DFT results

Within DFT-r2SCAN, a fluorine-for-oxygen substitution (F_O) in nitratine (nitrate of soda) (with 8.33% fluorine) is found to have a total spin magnetic moment of the cell of 1 Bohr magnetons and a largest on-site spin moment of 0.327 Bohr magnetons.